With HSE06 hybrid DFT, we obtain for SrPbF6 in R-3 (remark: doubtful) a mh* (harmonic average over directions) of 2.661 m₀.
Calculations on Mg3GeZn3O7 in R3m with r2SCAN meta-GGA yield a mh* (harmonic average over directions) of 2.678 m₀.
Calculations on CuCN in P6mm, no. 183 (+2.4% biaxial strain parallel to (11-20)) with r2SCAN meta-GGA yield a mh* (harmonic average over directions) of 2.259 m₀ and a ⟨σ∥⟩ (tension positive) of 6.877 GPa.
Calculations on RbKZrCl6 in I-4, no. 82 with HSE06 hybrid DFT (remark: doubtful) yield a mh* (harmonic average over directions) of 2.533 m₀.